Computed values

crystal  space group  case  functional  remark  result
Pb4H6Cl10Si4  P-1  pressure: 3 GPa  rVV10  -  electron effective mass 0.44 m_e
La2IrIn8  P4/mmm  +2% uniaxial strain along [110]  r2SCAN  -  calculated band gap 0.00 eV
Sc2RuAu  P42/mmc  -  r2SCAN  -  density 9.054 g/cm³; mean distance to the nearest neighbour 2.813 Å; lattice constant a 6.614 Å; lattice constant c 6.507 Å
MgCdTe2  P4/mmm  -  LDA  -  elastic Debye temperature 233.7 K
PdIn2Br4Cl2  I4/mmm  -1% uniaxial strain along [001]  r2SCAN-L  -  calculated band gap 0.00 eV
TiRh4Zn2Ge  P4/mmm  (001) in-plane biaxial strain of -1%  WC  -  density of states within about 0.2 eV of the Fermi level 0.279 states/eV per atom
HfZr2SiC4  P3m1  -  TASK  doubtful  hole mass (harmonic mean over directions) 1.145 m_e
In4BiS3  I4/mmm  -  HSE06  -  calculated band gap 0.00 eV
Ni3AuSn2Sb  Cm  (001) in-plane biaxial strain of +3%  MACE-MPA-0 (machine-learned potential)  -  volume 18.3 Å³/atom
BaSeF6  C2  -  PBEsol  -  mean distance from the Se site to its 4 nearest neighbours 1.886 Å
TaTi2SiC4  P3m1  (10-10) in-plane biaxial strain of -4.5%  r2SCAN  -  density of states within about 0.2 eV of the Fermi level 0.244 states/eV per atom; energy relative to the unstrained cell 54.13 meV/atom; mean in-plane stress, positive in tension -15.27 GPa
MoTlOCl4  C2  +2% uniaxial strain along [001]  TASK  -  largest spin moment on one atom 0.955 μB
Y3GaO6  Cmc21  uniaxial strain ∥ [100]: +2.4%  PBEsol  doubtful  hole mass (harmonic mean over directions) 1.804 m_e
LaZnP  P63/mmc  -  HSE06  doubtful  density of states within about 0.2 eV of the Fermi level 0.164 states/eV per atom
ZrMoN2  P4/mmm  -  MGGAC  -  density of states within about 0.2 eV of the Fermi level 0.612 states/eV per atom
HfPt4Se7Te3  P3m1  same cell size and shape as HfSn4Se7Te3  HSE06  -  density of states within about 0.4 eV of the Fermi level 0.185 states/eV per atom